{"formula": "SiO2 on Si(110)", "case": "Si atom (bonded to 3 O at 1.61 to 1.64 Å and 1 Si at 2.31 Å; 1.5 Å from the defect's centre; 2.1 Å into the amorphous SiO2 from the interface) at an O vacancy (charge 0; 2.5 Å into the amorphous SiO2 from the interface) in a stack", "xc": "r²SCAN ΔSCF on HSE06 geometries", "remark": "atoms' shifts narrowly missed their lab check; one small model of the interface; the frozen core made Si's shifts 12% too large in test molecules; includes this model's interface dipole", "Si 2p BE shift (zero at the mean line inside defect-free Si) [eV]": 2.62}